| compound | space group | method | remark | result |
|---|---|---|---|---|
| orthorhombic ordered Sr₂Sb₀.₇₅As₀.₂₅ | Amm2, #38 | r2SCAN | - | max. Γ phonon freq. (computed cell) 158.9 cm⁻¹; Sr₂Sb–Sr₂As mixing energy (I4/mmm endmembers as reference) 8.096 meV atom⁻¹ |
| orthorhombic Hf₃In | Fmmm, #69 | HSE06 | - | max. Γ phonon freq. (computed cell) 164.5 cm⁻¹ |
| BaZrO3 | R-3c | SevenNet-0 (machine-learned potential) | - | max. Γ phonon freq. (computed cell) 777.7 cm⁻¹ |
| RhCd2Zn3 | P4/mmm | PET-OMat-S (machine-learned potential) | - | max. Γ phonon freq. (computed cell) 208.3 cm⁻¹ |
| tetragonal Mn₄Ru₂AlGa₅ | I4mm, #107 | PET-OMat-S (machine-learned potential) | not the ground state; doubtful: it relaxed to a cell whose proportions differ from the given one's by over 8% | max. Γ phonon freq. (computed cell) 309.0 cm⁻¹; Mn₂RuAl₃–Mn₂RuGa₃ mixing energy (P4/mmm endmembers as reference) -5.711 meV atom⁻¹ |
| monoclinic CsKC₈N₆ | Cm, #8 | r2SCAN | - | max. Γ phonon freq. (computed cell) 2285 cm⁻¹ |
| monoclinic MgZnSeS | Cc, #9 | PBEsol | - | max. Γ phonon freq. (computed cell) 341.9 cm⁻¹; MgZnSe₂–MgZnS₂ mixing energy (I4̄2d endmembers as reference) 3.721 meV atom⁻¹ |
| tetragonal IrNi₂InC | P4/mmm, #123 | MACE-MPA-0 (machine-learned potential) | - | max. Γ phonon freq. (computed cell) 577.4 cm⁻¹ |